Calculated properties

- α-quartz SiO2 (P3221), Hf on Si's site next to a vacancy of Si, charge 0, atom: O with 2 O at 1.44 to 1.48 Å and 1 Hf at 2.44 Å, part of the defect: r2SCAN ΔSCF (remark: such values missed their lab check) initial-state component of the oxygen 1s XPS chemical shift, referenced to the defect-free host 5.13 eV